When unstrained Sn (I41/amd) is measured, the resistivity is 10.9 μΩ cm (293 K). PBEsol predicts that beta-Sn (+2.4% biaxial strain in the (001) plane) has a resistivity at 300 K of 10.6 μΩ cm.
PBEsol predicts that CsCl-type RuTi has a resistivity at 300 K of 5.2 μΩ cm.
In the lab, Mo (Im-3m) at ambient pressure shows a resistivity of 5.2 μΩ cm (293 K). r2SCAN predicts that body-centered cubic Mo (at 7.5 GPa) has a resistivity at 300 K of 4.9 μΩ cm.
Experimentally, Pd (Fm-3m) has a resistivity of 10.8 μΩ cm (bulk value). PBEsol gives Pd [Fm-3m] a resistivity at 300 K of 8.3 μΩ cm.
r2SCAN predicts that NbW [Pm-3m] (1 + 1 superlattice) has a resistivity at 300 K of 4.7 μΩ cm.
r2SCAN predicts that TaW2 [P-3m1] has a resistivity at 300 K of 4.3 μΩ cm.
PBEsol gives Rh2P [Fm-3m] a resistivity at 300 K of 3.9 μΩ cm.
Experiment gives unstrained Ir (Fm-3m) a resistivity of 5.1 μΩ cm (295 K, residual resistivity subtracted). PBEsol gives fcc Ir [Fm-3m] (+3% biaxial strain in the (001) plane, other dimensions held) a resistivity at 300 K of 6.2 μΩ cm.
PBEsol predicts that LaPt5 [P6/mmm] has a resistivity at 300 K of 21.7 μΩ cm.
As measured, unstrained CoAl (Pm-3m) has a resistivity of 16.6 μΩ cm. PBEsol gives B2 CoAl [Pm-3m] (-1.6% biaxial strain in the (001) plane) a resistivity at 300 K of 4.5 μΩ cm.
r2SCAN gives LiIn [Pm-3m] a resistivity at 300 K of 12.7 μΩ cm.
As measured, AuIn2 (Fm-3m) has a resistivity of 6.3 μΩ cm (273 K). r2SCAN gives AuIn2 [Fm-3m] a resistivity at 300 K of 7.8 μΩ cm.
PBEsol predicts that TiMoN2 [P-6m2] (remark: doubtful) has a resistivity at 300 K of 42.7 μΩ cm.
In experiments on NbB2 (P6/mmm), the resistivity is 32 μΩ cm (AlB2 type, 298 K). PBEsol gives hexagonal NbB2 a resistivity at 300 K of 8.6 μΩ cm.
r2SCAN predicts that W2BSi [P-6m2] has a resistivity at 300 K of 47.7 μΩ cm.
Measurements on unstrained ZrN (NaCl type, Fm-3m) find a resistivity of 13.6 μΩ cm (298 K). PBEsol predicts that B1 ZrN (+1.5% shear strain between [110] and [001]) has a resistivity at 300 K of 11.4 μΩ cm.
r2SCAN gives Nb2TiC3 [P-3m1] a resistivity at 300 K of 22.9 μΩ cm.
Experimentally, Sr (Fm-3m) has a resistivity of 13.4 μΩ cm (298 K). PBEsol gives Sr [Im-3m] a resistivity at 300 K of 20.8 μΩ cm.
r2SCAN gives B2 HfRu [Pm-3m] a resistivity at 300 K of 5.5 μΩ cm.
Experimentally, TiSi (Pnma) has a resistivity of 63 μΩ cm (298 K). r2SCAN predicts that TiSi [Fm-3m] (remark: doubtful) has a resistivity at 300 K of 46.9 μΩ cm.
PBEsol predicts that Ta2CuAl [P4/mmm] has a resistivity at 300 K of 27.6 μΩ cm.
Experimentally, MoB2 (hexagonal, P6/mmm) has a resistivity of 45 μΩ cm. PBEsol predicts that beta-MoB2 has a resistivity at 300 K of 9.4 μΩ cm.
PBEsol predicts that RhPtNiAl3 [P4mm] (remark: doubtful) has a resistivity at 300 K of 13.5 μΩ cm.
PBEsol predicts that ordered Hf0.5Zr0.5C [P4/mmm] has a resistivity at 300 K of 15.7 μΩ cm.
As measured, Nb (Im-3m) has a resistivity of 15.2 μΩ cm (273 K). r2SCAN predicts that Nb [Im-3m] (remark: doubtful) has a resistivity at 300 K of 19.3 μΩ cm.
r2SCAN predicts that CV2 [P-3m1] has a resistivity at 300 K of 22.6 μΩ cm.
PBEsol predicts that TiZr2NbN4 [P-6m2] has a resistivity at 300 K of 40.8 μΩ cm.
When unstrained WC (WC type, P-6m2) is measured, the resistivity is 19.2 μΩ cm. PBEsol gives δ-WC (+1.5% biaxial strain in the (10-10) plane) a resistivity at 300 K of 12.2 μΩ cm.
PBEsol predicts that NbTa2C3 [I4/mmm] has a resistivity at 300 K of 17.1 μΩ cm.
PBEsol predicts that TaWSi [P3m1] (on the lattice of TaNbSi) has a resistivity at 300 K of 36.3 μΩ cm.
r2SCAN predicts that Ti2GaC MAX phase has a resistivity at 300 K of 14.3 μΩ cm.
PBEsol predicts that NiAs-type LaI has a resistivity at 300 K of 26.1 μΩ cm.